Formula, Symmetry, Case, Theory, Remark, Result
pristine Pt(111), -, "C atom (in C6H18N3Si; bonded to 3 H and N; C-N 1.45 Å) of reacted SiH(NMe2)3 (split into C6H18N3Si (on Pt) and H (on Pt)), coverage 0.94 per nm²", r2SCAN on r2SCAN+rVV10 geometries, other products may be lower, ground-state QTAIM charge of C 0.41 e
Sn_6 on one layer of hexagonal BN (h-BN), -, "lowest form found, unreacted with the surface", PBEsol, the same calculation in r2SCAN+rVV10 missed its lab check; the program warned about an electronic state, average energy per atom needed to remove all atoms of the cluster from the surface to vacuum as free atoms 2.93 eV
rutile SnO2, P42/mnm, "Ta on Sn's site next to a vacancy of Sn, charge -2, spin 1/2, about C1 symmetry, nucleus: Sn with 6 O at 1.97 to 2.10 Å, 5.07 Å from the atom with the most spin", PBEsol on HSE06 geometries, the isotropic part lacks core polarization, ¹¹⁹Sn isotropic hyperfine parameter 47.5 MHz; anisotropic part (A∥ − a)/2 of the ¹¹⁹Sn hyperfine interaction -0.74 MHz
an NbOI2-type monolayer of NbOBr2, -, "at +2% strain along the metal-oxygen chain axis with the other axis held, in a form with no polar shift, on the polar form's lattice", PBEsol, not checked against measurements, energy referenced to the polar configuration 122.78 meV per 8-atom cell
bare Al(111), -, "ordered monolayer of the thiol C12H23F3S (R-SH → RS* + ½ H2, R = 12,12,12-trifluorododecyl), 4.15 molecules per nm², 2 per cell", BEEF-vdW on rev-vdW-DF2 geometries, this kind of calculation missed its lab check; such changes were mostly too negative; a thicker slab binds a little more weakly, overlayer-induced change in work function ΔW 0.99 eV
acid hydrolysis of the Si–C bond in the low-k organosilicate cluster model Si(OH)₃-CH₃ by aqueous H₃O⁺, -, "4 further explicit waters, etchant at 1 mol/L, an alternative to the lowest path found, direct path with no adduct", LC-ωPBE-D3(BJ)/SMD//B3LYP-D4, "this method missed its lab check; probably too high, as the hydronium must stay beside the bond", "ΔG‡(25 °C, largest rise from reactants or any earlier minimum) 176.1 kJ mol⁻¹"
the reaction SiFI3* → SiI3* + F* on Si-terminated hexagonal MoSi2(10-11), -, -, r2SCAN+rVV10//rev-vdW-DF2, the same calculation in rev-vdW-DF2 missed its lab check, "barrier height from the adsorbed reactant to the transition state 1.11 eV; apparent activation barrier, referenced to the gas-phase reactant 0.42 eV"
the reaction CH3CH2C* → CH3CHC* + H* on Al-terminated D023-ZrAl3(110), -, -, r2SCAN+rVV10//rev-vdW-DF2, not checked against measurements, ΔE_rxn (species adsorbed separately) 0.15 eV